| Compound | Symmetry | System | Functional | Remark | Substitutional energy [eV] |
|---|---|---|---|---|---|
| Sn3SSe5 | P3m1 | Cl-on-S substitution, 1 in 4 | DFT (LDA) | doubtful: it includes the strain energy of another functional's geometry | -0.68 |